First-principles data

scalar-relativistic Hartree-Fock gives an isolated pair of neutral Zn and Ta atoms (lowest electronic state found, relative to the separate atoms) (remark: not checked against measurements) an E_int at R = 0.8 Å of 429.9 eV and an E_int at R = 0.9 Å of 257.1 eV. RPBE on r2SCAN geometries gives vacancy-assisted tungsten migration in trigonal tantalum hemicarbide (P-3m1) (replacing tantalum, paired with a vacancy on the Ta sublattice, rich limits from elemental solids or vacancy formation energy falling to zero, secondary compounds ignored) (remark: the same calculation in r2SCAN missed its lab check; diffusion in real samples may be far faster) a Ta-rich activation energy for diffusion via equilibrium vacancies of 8.76 eV and a C-rich activation energy for diffusion via equilibrium vacancies of 7.76 eV. harmonic transition-state theory on r2SCAN+rVV10//rev-vdW-DF2 predicts that CuH* dissociation to Cu* and H* on the Cu(111) surface (remark: the same calculation in rev-vdW-DF2 missed its lab check on barriers) has a base-10 logarithm of the forward reaction rate constant in s⁻¹ at 200 °C of 11.8, a base-10 logarithm of the forward reaction rate constant in s⁻¹ at 300 °C of 11.9, a base-10 logarithm of the forward reaction rate constant in s⁻¹ at 400 °C of 11.9 and a log₁₀(k_−1/s⁻¹), reverse step, per site with θ = 1 for each reacting adsorbate, T = 300 °C of 10.5. ωB97M-V//ωB97X-D3(BJ) gives the AlF2 + HF abstraction channel of the gas-phase H + AlF3 reaction a 298 K reaction enthalpy of 85.9 kJ mol⁻¹, a Gibbs free energy of reaction at 100 °C and 1 bar of 68.4 kJ mol⁻¹, a Gibbs free energy of reaction at 200 °C and 1 bar of 64.1 kJ mol⁻¹, a Gibbs free energy of reaction at 300 °C and 1 bar of 59.9 kJ mol⁻¹ and a Gibbs free energy of reaction at 400 °C and 1 bar of 56.0 kJ mol⁻¹. harmonic transition-state theory on optB88-vdW//rev-vdW-DF2 predicts that the Ru(PF3)_ads → Ru_ads + PF3_ads step on the Al-terminated RuAl(100) surface (remark: the same calculation in rev-vdW-DF2 missed its lab check on barriers) has a base-10 logarithm of the forward reaction rate constant in s⁻¹ at 200 °C of -2.2, a base-10 logarithm of the forward reaction rate constant in s⁻¹ at 300 °C of 0.6 and a base-10 logarithm of the forward reaction rate constant in s⁻¹ at 400 °C of 2.5. optB88-vdW//rev-vdW-DF2 predicts that the reaction CH* → C* + H* on Si-terminated CoSi2(111) (remark: the same calculation in rev-vdW-DF2 missed its lab check; the surface itself rearranges) has a forward activation barrier from the adsorbed reactant of 1.28 eV. harmonic transition-state theory on rev-vdW-DF2 predicts that the Al(CH3)Br* fragmentation step giving AlBr* + CH3* on an Mo(321) slab (remark: this method missed its lab check on barriers; further bonds break past the saddle) has a base-10 logarithm of the forward reaction rate constant in s⁻¹ at 200 °C of 12.2, a base-10 logarithm of the forward reaction rate constant in s⁻¹ at 300 °C of 12.3, a base-10 logarithm of the forward reaction rate constant in s⁻¹ at 400 °C of 12.4 and a log₁₀(k_−1/s⁻¹), reverse step, per site with θ = 1 for each reacting adsorbate, T = 300 °C of 4.3. PBE0-D3(BJ)/SMD//B3LYP-D4 gives the aqueous cleavage of the P-O bond of PO(OH)2-OSi(OH)3 (a cluster model of phosphosilicate glass) by F⁻ (3 added explicit waters, c(etchant) = 1 mol/L, along the associative path) (remark: this method missed its lab check) an overall free-energy barrier ΔG‡ (25 °C, largest climb from the reactants or any earlier minimum) of 117.7 kJ mol⁻¹ and a log10 of the Eyring rate constant per bond (s⁻¹) at 25 °C and 1 M etchant of -7.8. LDA on r2SCAN+rVV10 geometries gives (001)-oriented polar orthorhombic HfO2 (space group Pca2_1) between short-circuited nitrogen-terminated TaN(111) electrodes (8 cation monolayers, rocksalt TaN epitaxially strained to the ferroelectric, atomically sharp interfaces, monodomain, P referenced to the Fm-3m fluorite phase) (remark: the same calculation in r2SCAN+rVV10 missed its lab check; an electrode reconstructed; includes any change in the interface's bonding) a switching-induced shift of the electron injection barrier (P away from minus toward the electrode) of -1.38 eV. r2SCAN on r2SCAN+rVV10 geometries gives the reaction B-C + H2 → B-H + H-C of one molecule with one B-C bond in H-containing amorphous SiBCN (8 at.% H, simulated as Si28B24N54C8H10) (one representative reaction site, r(B–C) = 1.57 Å, first shell of attacked B: 2 N + 1 C, of leaving C: 2 B + 2 Si, at 108°, 113° and 114° from the C–B bond) (remark: barely checked against measurements; the glass is a bond-switching model; other bonds change too; this glass's gap and easiest reactions may be those of defects; probably about 0.2 eV too low, to judge by coupled cluster on molecules) an energy of the activated complex relative to the free gas and the bare glass of 2.06 eV and an energy barrier relative to the most stable pre-reaction complex at the bond of 1.57 eV. r2SCAN with half a core hole gives an O atom (neighbours Ga at 1.86 Å (which has 4 O), Zn at 1.99 Å (4 O), Zn at 1.99 Å (4 O), In at 2.24 Å (6 O)) in amorphous In-Ga-Zn oxide (In:Ga:Zn = 5:1:6) (defect-free, quenched sample 3, 1 eV broadening, energy scale calibrated to ZnO's measured peak) (remark: not checked against measurements; a learned potential made the glass) an O K-edge absorption cross section at the 1st of 4 peaks of 0.92 Mb, a peak absorption cross section at the oxygen K edge (2nd peak out of 4) of 1.16 Mb, an O K-edge absorption cross section at the 3rd of 4 peaks of 0.49 Mb and a peak absorption cross section σ_peak at the oxygen K edge (4th peak out of 4) of 0.51 Mb. scalar-relativistic r2SCAN gives an isolated pair of neutral Ti and Cd atoms (lowest electronic state found, relative to the separate atoms) (remark: not checked against measurements; r2SCAN's free Ti atom has a configuration that isn't the lowest in CCSD(T)) an E_int at R = 1.6 Å of 13.23 eV, an E_int at R = 1.8 Å of 6.067 eV, an E_int at R = 2 Å of 2.579 eV, an E_int at R = 2.2 Å of 0.844 eV, an E_int at R = 2.4 Å of 0.008 eV and an E_int at R = 2.6 Å of -0.356 eV.